DFT results

Calculations on Ag$_{3}$Mg$_{4}$Pd in No. 123 with DFT (r2SCAN) yield a PDOS(E$_{F}$) of palladium 4d orbitals per eV per atom of Pd of 0.15 and a PDOS(E$_{F}$) of silver 4d orbitals per eV per atom of Ag of 0.025.

With r2SCAN+rVV10, we obtain for Tl2NbBr4F2 in I4/mmm a CBM effective mass of 9.70 m_0.

Calculations on MnSbSe2Br in Pnma with r2SCAN+rVV10 yield a b-axis hole effective mass of 1.0 m_0, a hole eff. mass (c direction) of 1.5 m_0 and a hole effective mass along the a axis of 2.8 m_0.

With DFT (r2SCAN), we obtain for AgGa$_{2}$MnRh$_{4}$ in No. 123 a largest local spin moment inside an integration sphere of 3.78 μB.

With r2SCAN+rVV10 shifted to the HSE06 gap, we obtain for C14H18N4Se2 in P-1 an optical absorption edge at 1 μm⁻¹ (direct transitions only) of 3.51 eV, a calculated optical absorption onset relative to E$_{g}$ of 0.03 eV, an optical absorption edge at 10 μm⁻¹ (direct transitions only) of 4.01 eV, a direct-transition absorption coefficient α(589 nm) of 0.00 per μm and an ideal PCE at 0.5 μm absorber thickness (direct transitions only) of 1.2 %.

Calculations on Cs$_{2}$CuO$_{4}$Pd in No. 38 with r2SCAN+U yield an O 2p PDOS per atom integrated over occupied states of 5.0 and a centroid of the occupied O 2p PDOS (E$_{F}$ = 0) of -2.90 eV.

With r2SCAN+rVV10, we obtain for Ba$_{2}$InLaSe$_{4}$ in No. 10 an electric field gradient V$_{zz}$ at La of -7.26 ×10²¹ V/m², a (V$_{xx}$ − V$_{yy}$)/V$_{zz}$ at the La site of 0.59, an unsigned quadrupole coupling constant (QCC) of La of 36.2 MHz, a highest ν$_{NQR}$(La) of 7.47 MHz, an electric field gradient V$_{zz}$ at In of 0.81 ×10²¹ V/m² and a (V$_{xx}$ − V$_{yy}$)/V$_{zz}$ at the In site of 0.72.

Calculations on Sc3AuAl3Sn2 in P-62m with DFT (r2SCAN) yield an atomic volume of 20.0 Å³ per atom.

With r2SCAN+rVV10, we obtain for C9H16N2O7S in P21 an electric field gradient V$_{zz}$ at S of -1.06 ×10²¹ V/m², a (V$_{xx}$ − V$_{yy}$)/V$_{zz}$ at the S site of 0.78, an unsigned quadrupole coupling constant (QCC) of S of 1.78 MHz and a highest ν$_{NQR}$(S) of 0.974 MHz.

With r2SCAN+rVV10, we obtain for CuHgIS in No. 33 a second-order elastic constant C$_{44}$ of 11.2 GPa, a second-order elastic constant C$_{55}$ of 11.5 GPa and a second-order elastic constant C$_{66}$ of 13.2 GPa.

With DFT (r2SCAN), we obtain for AgGe$_{2}$Sc in No. 123 an average Sc Bader charge of 1.51 e, an average Ag Bader charge of -0.32 e and an average Ge Bader charge of -0.59 e.

Calculations on CrSe$_{3}$Sn in No. 148 with DFT (r2SCAN) yield an electric field gradient V$_{zz}$ at Se of 10.6 ×10²¹ V/m² and a (V$_{xx}$ − V$_{yy}$)/V$_{zz}$ at the Se site of 0.82.

With DFT (r2SCAN), we obtain for FeGaIr$_{2}$ in No. 139 an unscreened plasma energy of the conduction electrons of 4.67 eV, a smallest eigenvalue of the unscreened plasma frequency tensor of 4.37 eV, a ħω of the lowest plasmon of 20.39 eV, a percentage of solar radiation absorbed by an opaque slab of 47 %, a luminous transmittance T$_{lum}$ for a 10 nm thin film of 16 % and a width of the photon-energy range with hyperbolic dispersion of 0.00 eV.

With r2SCAN shifted to the HSE06 gap, we obtain for strontium dioxide in No. 139 an ordinary index n$_{o}$ at 589 nm (E ⊥ c) of 1.71 and a refractive index at 589 nm for light polarized along c of 1.88.

Calculations on Fe5DyP3 in Pnma, orthorhombic with DFT (r2SCAN) yield a Dy 5d PDOS per atom integrated over occupied states of 2.6, a centroid of the occupied Dy 5d PDOS (E$_{F}$ = 0) of -3.76 eV, a Fe 3d PDOS per atom integrated over occupied states of 6.8, a centroid of the occupied Fe 3d PDOS (E$_{F}$ = 0) of -3.03 eV, a P 3p PDOS per atom integrated over occupied states of 3.9 and a centroid of the occupied P 3p PDOS (E$_{F}$ = 0) of -5.14 eV.

Calculations on Al$_{3}$Mo$_{4}$ in No. 139 with DFT (r2SCAN) yield an imaginary dielectric function ε$_{2}$ (interband only) at 0.5 eV of 25, an imaginary dielectric function ε$_{2}$ (interband only) at 0.75 eV of 26, an imaginary dielectric function ε$_{2}$ (interband only) at 1 eV of 29, an imaginary dielectric function ε$_{2}$ (interband only) at 1.25 eV of 28, an imaginary dielectric function ε$_{2}$ (interband only) at 1.5 eV of 21 and an imaginary dielectric function ε$_{2}$ (interband only) at 2 eV of 23.

With DFT (r2SCAN), we obtain for AuBaGe in No. 194 a Weiss temperature of 15 K.

Calculations on Cs2BiPaO6 in Fm-3m with DFT (r2SCAN) yield a Pa 6d PDOS per atom integrated over occupied states of 1.7, a Pa 6d-band center vs. VBM (occupied states) of -2.77 eV, a Pa 5f PDOS per atom integrated over occupied states of 1.5, a Pa 5f-band center vs. VBM (occupied states) of -1.48 eV, an O 2p PDOS per atom integrated over occupied states of 4.8 and an O 2p-band center vs. VBM (occupied states) of -1.46 eV.

With DFT (r2SCAN), we obtain for BaIn4 in C2/m a PDOS(E$_{F}$) of barium 5d orbitals per eV per atom of Ba of 0.24, a PDOS(E$_{F}$) of indium 5s orbitals per eV per atom of In of 0.048 and a PDOS(E$_{F}$) of indium 5p orbitals per eV per atom of In of 0.24.

Calculations on AuMg$_{3}$Sc$_{4}$ in No. 123 with DFT (r2SCAN) yield an ω$_{p}$ of 3.53 eV, a v$_{F}$,rms of 4.11 ×10⁵ m/s, a product of resistivity and mean free path of 17.4 ×10⁻¹⁶ Ω m², a minimum plasma frequency of 3.22 eV, a maximum plasma frequency of 3.68 eV and a resistivity × MFP along the best axis of 15.7 ×10⁻¹⁶ Ω m².

Calculations on MgRuScY in No. 99 with DFT (r2SCAN) yield an unsigned quadrupole coupling constant (QCC) of Ru of 45.3 MHz and a highest ν$_{NQR}$(Ru) of 13.6 MHz.

Calculations on CrIn$_{5}$Rh$_{6}$ in No. 65 with DFT (r2SCAN) yield an atomic volume of 16.1 Å³ per atom.

Calculations on PtSi$_{2}$ in No. 64 with DFT (r2SCAN) yield an optical absorption per unit volume of a small spherical particle in water between 400 and 700 nm of 11 μm²/μm³ and an optical absorption per unit volume of a small spherical particle in water between 700 and 1350 nm of 6.7 μm²/μm³.

With DFT (r2SCAN), we obtain for AlBaIrZn$_{2}$ in No. 123 a Ba 5p PDOS per atom integrated over occupied states of 6.0, a centroid of the occupied Ba 5p PDOS (E$_{F}$ = 0) of -14.32 eV, an Ir 5d PDOS per atom integrated over occupied states of 8.5, a centroid of the occupied Ir 5d PDOS (E$_{F}$ = 0) of -3.17 eV, a Zn 3d PDOS per atom integrated over occupied states of 10 and a centroid of the occupied Zn 3d PDOS (E$_{F}$ = 0) of -7.25 eV.